DFT results

Compound & System & Method & Remark & C 1s core ionization energy (relative to the vacuum level of the surface with no adsorbate, calibrated using one experimental peak) [eV] \\
\hline
bare α-Al2O3(0001) & C atom (in C2H6ClSi; bonded to 3 H and Si; C-Si 1.88 Å) of reacted SiMe2Cl2 (split into C2H6ClSi (on O) and Cl (on Al)), coverage 0.73 per nm² & r2SCAN ΔSCF on r2SCAN+rVV10 geometries & its lab check passed, but had no case like this; other products may be lower & 289.54 \\
adsorbate-free β-Si3N4(0001) & C atom (in C3H7O; bonded to 3 H and C; C-C 1.51 Å) of reacted iPrOH (split into C3H7O (on Si) and H (on N)), coverage 0.67 per nm² & PBEsol ΔSCF on r2SCAN+rVV10 geometries & its lab check passed, but had no case like this; the surface is metastable, as it has a lower form; other products may be lower & 289.49 \\
a-SiO2 carrying 2.1 trimethylsilyloxy groups and 2.1 OH per square nanometre & C atom (in C5H8O2; bonded to 3 H and C; one of 2 alike) of reacted acetylacetone (enol) (turned into C6H11O2 (with CH3 from the slab, on Si)), coverage 0.69 per nm² & PBEsol ΔSCF on r2SCAN+rVV10 geometries & its lab check passed, but had no case like this; one small patch, and a learned potential made the glass; the surface is metastable, as it has a lower form; other products may be lower & 289.43 \\
clean (-111)-oriented monoclinic ZrO2 surface & C atom (bonded to 2 C and 2 Co) of intact adsorbed dicobalt hexacarbonyl tert-butylacetylene, coverage 0.75 per nm² & HSE06 ΔSCF on r2SCAN+rVV10 geometries & its lab check passed, but had no case like this; at best metastable, as a reacted form is lower; less sure, as electrons probably drifted into a level that the hole pulls down & 289.00 \\